First-principles data

When an N dangling bond (backed by three Ga) with added H near the interface of Al2O3 on GaN(0001) (distance from interface 2 1.3 Å, within GaN, (000-1) N-face in contact with Al2O3) is calculated with r²SCAN (remark: one site in one model; a lower structure may be missing; not checked against measurements), the binding energy (positive if bound) relative to interstitial H 5.1 Å into the GaN (Fermi level at the VBM of GaN) is 2.24 eV, the binding energy (positive if bound) relative to interstitial H 5.1 Å into the GaN (Fermi level at mid-gap of GaN) is 3.06 eV and the binding energy (positive if bound) relative to interstitial H 5.1 Å into the GaN (Fermi level at the CBM of GaN) is 2.84 eV.